Computed values

According to r2SCAN+rVV10, Sc5AsS4 (space group Immm) has an average volume per atom of 18.1 Å3/atom.

According to r2SCAN meta-GGA, the LaMnCuP2 (116) surface (space group I-4m2) has a workfunction of 3.83 eV.

At the r2SCAN+rVV10 level, Ba6IrO2 (space group C2/c) shows a shear modulus G of 6 GPa and a modulus of elasticity in tension of 15 GPa.

At the r2SCAN+rVV10 level, ordered HgSe0.5S0.5 (space group P3121) shows a bulk modulus K of 25 GPa.

At the r2SCAN+rVV10 level, the Sc3InS (001) surface (space group Pnma) shows a specific surface energy of 1.26 J m-2.

At the r2SCAN meta-GGA level, Ba5La3Te8 (space group R-3m) shows a mass density of 5.57 g/cm³, a decomposition energy (negative if stable) of 36 meV per atom, an atomization energy per atom of 4.49 eV per atom and a D(EF) of 0.46 per eV per atom.

At the r2SCAN meta-GGA level, witherite (BaCO3) (space group Pnma) shows a self-trapped hole level depth of 1.89 eV, a hole self-trapping energy of 0.82 eV and an O-centered hole polaron level depth of 1.89 eV.

At the r2SCAN+rVV10 level, NiIn15Sb8P8 (space group C2) shows a heat of formation of -0.21 eV per atom.

At the HSEsol level, Cu8In4Al4Te15I (space group P1) shows a net magnetization of 0.00 μ_B/atom.

At the a fit to the RPA's screening (on r2SCAN's bands) level, defect chalcopyrite CdIn2Te4 (space group I-4) shows an inverse screening length of 1.13 Å⁻¹.

According to r2SCAN meta-GGA, V8Ga (space group C2/m) has a bulk modulus K of 143 GPa.

At the a fit to the RPA's screening (on r2SCAN's bands) level, SrAl2O4 (space group P21) shows an inverse screening length of 1.36 Å⁻¹.

According to r2SCAN meta-GGA, Li2CoSn3O8 (space group R-3m) (remark: the magnetic order is undecided) has a max. atomic moment of 2.59 μ_B, a saturation magnetisation μ_0M_s of 0.21 T and a lowest energy among non-FM spin configurations, referenced to FM of -3 meV per magnetic atom.

At the r2SCAN meta-GGA level, the (21-30) surface of hexagonal Tb(OH)3 (space group P63/m) shows a specific surface energy of 0.44 J m-2.

According to r2SCAN meta-GGA, Sc2Te (space group P4/nmm) (remark: the magnetic order is undecided) has a max. atomic moment of 0.47 μ_B, a saturation magnetisation μ_0M_s of 0.00 T, a magnitude of the spin polarization at the Fermi level of 0.00 % and a lowest energy among non-FM spin configurations, referenced to FM of -3.6 meV per magnetic atom.

At the r2SCAN meta-GGA level, Fe5Ga3 (space group Fmm2) shows a mass density of 7.96 g/cm³, a decomposition energy (negative if stable) of 59 meV per atom, an atomization energy per atom of 4.04 eV per atom and a D(EF) of 0.44 per eV per atom.